First-principles data

compound & space group & system & method & remark & result \\
\hline
Cu$_{4}$GeHg$_{2}$S$_{8}$Sn & No. 38 & - & r2SCAN meta-GGA & - & Cu$_{2}$HgSnS$_{4}$–Cu$_{2}$HgGeS$_{4}$ mixing energy (I$\bar{4}$2m endmembers as reference) 4.675 meV atom⁻¹ \\
AuMg$_{4}$Pd$_{2}$Rh & No. 166 & (11$\bar{2}$0) facet, 6.7 Å thin film & HSE06 hybrid DFT & doubtful: it includes the strain energy of another functional's geometry & γ$_{surf}$ 1.16 J m-2 \\
MgO$_{7}$Zn$_{6}$ & No. 146 & neutral Zn-site vacancy (site 1 of 2), supercell of 28 atoms & r2SCAN meta-GGA & - & calculated largest gap near E$_{F}$ 1.728 eV; calculated energy gap between occupied and unoccupied states 0.000 eV \\
ScPd2Ga & Fm-3m & (110) surface, 11.1 Å film & r2SCAN meta-GGA & - & calculated band gap E$_{g}$ 0.00 eV \\
Cd$_{2}$Mg$_{2}$S$_{3}$Se & No. 38 & - & DFT-LDA & - & calculated band gap E$_{g}$ 1.45 eV \\
PtTa$_{2}$W & No. 40 & - & BEEF-vdW & - & average volume per atom 17.1 Å³/atom \\
Cr$_{2}$FePt$_{9}$ & No. 123 & neutral Fe-site vacancy, supercell size: 48 atoms, reference: pure elements & r2SCAN meta-GGA & - & defect formation energy 1.70 eV \\
CoPd$_{2}$Sc$_{3}$ & No. 123 & Ni atom occupying a Co lattice site, 1-in-4 replacement & DFT (PBEsol) & doubtful & total spin magnetic moment of the cell 1.371 μ_B \\
Cu$_{5}$IrNi$_{6}$ & No. 71 & - & optPBE-vdW & - & calculated band gap E$_{g}$ 0.00 eV \\
AuRh$_{4}$Y$_{6}$Zn$_{5}$ & No. 38 & - & DFT (PBEsol) & - & DOS within ~0.4 eV of E$_{F}$ 0.721 states/eV per atom \\
RuIr3 & C2/m & Au substituting for Ir (site 3 of 3), 1 in 24 & HSE06 hybrid DFT & - & substitution energy 1.55 eV \\
Ba$_{3}$N$_{3}$Ru & No. 176 & (0001) facet, 5.5 Å thin film & HSE06 hybrid DFT & - & E$_{vac}$ − E$_{F}$ 2.28 eV \\
HgMg$_{2}$S$_{2}$Se$_{2}$Zn & No. 5 & - & WC & - & electron band mass 0.15 m0 \\
Br$_{6}$Cs$_{2}$PbSn & No. 83 & - & MACE-MPA-0 (machine-learned potential) & - & CsPbBr$_{3}$–CsSnBr$_{3}$ mixing energy (P4/mbm endmembers as reference) 2.742 meV atom⁻¹ \\
Au$_{3}$TiZn$_{2}$ & No. 123 & (110) facet, 10.8 Å thin film & r2SCAN meta-GGA & doubtful & spin polarisation in the vicinity of the Fermi level 20.70 % \\
ClI$_{2}$Ti & No. 40 & neutral Cl-site vacancy, supercell size: 32 atoms, reference: pure elements & rVV10 & doubtful & defect formation energy 3.21 eV \\
BaGaZn$_{3}$ & No. 107 & (100) facet, 4.5 Å thin film & HSE06 hybrid DFT & - & DOS within ~0.2 eV of E$_{F}$ 0.518 states/eV per atom \\
NpOSe & No. 129 & (100) facet, 5.7 Å thin film & r2SCAN meta-GGA & - & magnetization M 1.00 μ_B/atom \\
zinc-blende GaN & F-43m & Ir substituting for Ga, 1 in 16 & DFT (PBEsol) & - & substitution energy 5.71 eV \\
Cu$_{3}$V$_{2}$O$_{8}$ (copper(II) orthovanadate) & No. 2 & Zr atom occupying a vanadium lattice site, 1-in-4 replacement & r2SCAN meta-GGA & doubtful: two programs disagree under PBEsol & total spin magnetic moment of the cell 5 μ_B \\
GeSi3 & Pmm2 & - & r2SCAN meta-GGA & - & calculated largest gap near E$_{F}$ 0.411 eV; calculated energy gap between occupied and unoccupied states 0.411 eV \\
body-centered cubic vanadium & - & (111) facet, 16.2 Å thin film & DFT (PBEsol) & - & DOS within ~0.2 eV of E$_{F}$ 1.638 states/eV per atom \\
La$_{7}$Pt$_{4}$Ru & No. 8 & Ni atom occupying a Pt lattice site (site 4 of 4), 1-in-12 replacement & r2SCAN meta-GGA & - & a-axis lattice constant 13.84 Å; b-axis length 4.138 Å; unit cell dimension c 12.59 Å; avg. dopant–NN distance (6 neighbors) 2.903 Å; per-atom volume change ΔV/V$_{0}$ -0.750 % \\
Al$_{15}$IrPd$_{16}$ & No. 146 & - & SCAN+rVV10 & - & DOS within ~0.4 eV of E$_{F}$ 0.358 states/eV per atom \\